Computed values

1. Cs2TeCl4I2 (101) surface (I4/mmm, tetragonal), 18.8 Å thick: HSE06 theoretical smallest direct gap 2.643 eV
2. SrAgBi (P63mc), (11-20) surface, 4.9 Å film: HSE06 theoretical smallest direct gap 0.618 eV